Calculated properties

Formula	Symmetry	Functional	Calculated VBM–CBM gap [eV]
ZrTi₂CuN	P4/mmm	HSEsol+SOC	0.00